Computed values

* bare WC(0001), ending in W, (dimethylamino)trimethylsilane adsorbed, supercell area 0.88 nm², p_gas = 10 Pa: transition-state theory on rev-vdW-DF2//r2SCAN+rVV10 (remark: not checked against measurements; a lower, reacted state exists) common logarithm of the fraction of sites occupied by the intact molecule at equilibrium at 250 °C, disregarding reactions -4.4
* bare TiN(100), SiH3(NSi2H6) adsorbed, 1.16 nm² cell, gas at 10 Pa: transition-state theory on r2SCAN+rVV10 (remark: not checked against measurements) common logarithm of the fraction of sites occupied by the intact molecule at equilibrium at 250 °C, disregarding reactions 0.0
* bare copper(111), hexafluoroacetylacetone (enol) adsorbed, supercell area 0.88 nm², p_gas = 10 Pa: transition-state theory on optB88-vdW//r2SCAN+rVV10 (remark: not checked against measurements) common logarithm of the fraction of sites occupied by the intact molecule at equilibrium at 250 °C, disregarding reactions -11.9
* β-Si3N4(0001) with 6.0 OH and 6.0 NH per nm², HfCl4 adsorbed, 1.50 nm² cell, gas at 10 Pa: transition-state theory on r2SCAN+rVV10 (remark: not checked against measurements; includes a surface proton's move; the slab has a lower form) common logarithm of the fraction of sites occupied by the intact molecule at equilibrium at 250 °C, disregarding reactions -0.2
* bare Ru(0001), (1-ethyl-1,4-cyclohexadiene)(ethylbenzene)ruthenium adsorbed on a full inhibitor layer of (dimethylamino)trimethylsilane (bound by SiMe3(NMe2) → SiC5H14N* + ½ H2; 1.9 per nm²), 1.57 nm² cell, gas at 10 Pa: transition-state theory on optB88-vdW//r2SCAN+rVV10 (remark: not checked against measurements; with estimated vibrations) common logarithm of the fraction of sites occupied by the intact molecule at equilibrium at 250 °C, disregarding reactions -9.4
* amorphous Al2O3 with 7.2×10¹⁴ OH/cm², MoO2Cl2 adsorbed on a full inhibitor layer of 1,3-diisopropylimidazol-2-ylidene (bound by IiPr → IiPr*; 0.9 per nm²), supercell area 1.11 nm², p_gas = 10 Pa: transition-state theory on optB88-vdW//r2SCAN+rVV10 (remark: not checked against measurements; one patch of a glass that a learned potential made; the slab has a lower form; with estimated vibrations) common logarithm of the fraction of sites occupied by the intact molecule at equilibrium at 400 °C, disregarding reactions -0.2
* methylated amorphous SiO2 (a model of SiOCH), with 2.8 Si-CH3 and 1.4 OH per nm², tricarbonyl(1,3-cyclohexadiene)ruthenium adsorbed on a full inhibitor layer of (dimethylamino)trimethylsilane (bound by SiMe3(NMe2) + H* → SiC3H9* + C2H7N; 0.7 per nm²), 1.45 nm² cell, gas at 10 Pa: transition-state theory on HSE06-D3(BJ)//r2SCAN+rVV10 (remark: not checked against measurements; one patch of a glass that a learned potential made; the slab may have a lower form; with estimated vibrations) common logarithm of the fraction of sites occupied by the intact molecule at equilibrium at 250 °C, disregarding reactions -8.3
* bare Mo(110), bis(ethylcyclopentadienyl)ruthenium adsorbed on a full inhibitor layer of acetylacetone (enol) (bound by Hacac → C5H7O2* + ½ H2; 3.3 per nm²), less one molecule per cell,, 1.54 nm² cell, gas at 10 Pa: transition-state theory on rev-vdW-DF2//r2SCAN+rVV10 (remark: not checked against measurements; with estimated vibrations) common logarithm of the fraction of sites occupied by the intact molecule at equilibrium at 250 °C, disregarding reactions -8.2
* bare tungsten(110), tetrakis(tert-butoxo)hafnium adsorbed on a full inhibitor layer of 3-hexyne (bound by hexyne → C6H9* + ½ H2; 3.4 per nm²), supercell area 1.48 nm², p_gas = 10 Pa: transition-state theory on rev-vdW-DF2//r2SCAN+rVV10 (remark: not checked against measurements; with estimated vibrations) common logarithm of the fraction of sites occupied by the intact molecule at equilibrium at 250 °C, disregarding reactions -11.0
* amorphous TiO2 with 4.1 OH per nm², HfCl4 adsorbed on a full inhibitor layer of (dimethylamino)trimethylsilane (bound by SiMe3(NMe2) + H* → SiC3H9* + C2H7N; 3.4 per nm²), 1.46 nm² cell, gas at 10 Pa: transition-state theory on HSE06-D3(BJ)//r2SCAN+rVV10 (remark: not checked against measurements; it binds more strongly between the inhibitors; one patch of a glass that a learned potential made; rates may be too high at low temperature; with estimated vibrations) common logarithm of the fraction of sites occupied by the intact molecule at equilibrium at 250 °C, disregarding reactions -8.0
* clean (001) surface of C54-TiSi2, (ethylcyclopentadienyl)(pyrrolyl)ruthenium adsorbed, supercell area 1.57 nm², p_gas = 10 Pa: transition-state theory on optB88-vdW//r2SCAN+rVV10 (remark: not checked against measurements; the adsorbed molecule has a nearly broken bond; the slab has a lower form) common logarithm of the fraction of sites occupied by the intact molecule at equilibrium at 250 °C, disregarding reactions 0.0
* bare Co(0001), HfCl4 adsorbed on a full inhibitor layer of butanethiol (bound by BuSH → C4H9S* + ½ H2; 6.1 per nm²), less one molecule per cell,, 1.47 nm² cell, gas at 10 Pa: transition-state theory on r2SCAN+rVV10 (remark: not checked against measurements; with estimated vibrations) common logarithm of the fraction of sites occupied by the intact molecule at equilibrium at 250 °C, disregarding reactions -9.2
* amorphous HfO2 with 6.7×10¹⁴ OH/cm², bis(cyclopentadienyl)ruthenium adsorbed, supercell area 1.19 nm², p_gas = 10 Pa: transition-state theory on optB88-vdW//r2SCAN+rVV10 (remark: not checked against measurements; one patch of a glass that a learned potential made) common logarithm of the fraction of sites occupied by the intact molecule at equilibrium at 250 °C, disregarding reactions -2.3
* amorphous WO3 with 4.1 OH/nm² (model of the native oxide on W), tetrakis(dimethylamido)hafnium adsorbed on a full inhibitor layer of acetic acid (bound by AcOH + OH* → C2H3O2* + H2O; 3.4 per nm²), supercell area 1.46 nm², p_gas = 10 Pa: transition-state theory on rev-vdW-DF2//r2SCAN+rVV10 (remark: not checked against measurements; may be too low, as electrons probably enter the slab's coarsely sampled conduction band; one patch of a glass that a learned potential made; with estimated vibrations) common logarithm of the fraction of sites occupied by the intact molecule at equilibrium at 250 °C, disregarding reactions -8.3
* amorphous Ta2O5 with 4.7×10¹⁴ OH/cm², MoO2Cl2 adsorbed on a full inhibitor layer of aniline (bound by aniline + OH* → C6H6N* + H2O; 3.9 per nm²), less one molecule per cell,, supercell area 1.27 nm², p_gas = 10 Pa: transition-state theory on optB88-vdW//r2SCAN+rVV10 (remark: not checked against measurements; one patch of a glass that a learned potential made; the slab has a lower form; with estimated vibrations) common logarithm of the fraction of sites occupied by the intact molecule at equilibrium at 400 °C, disregarding reactions -8.5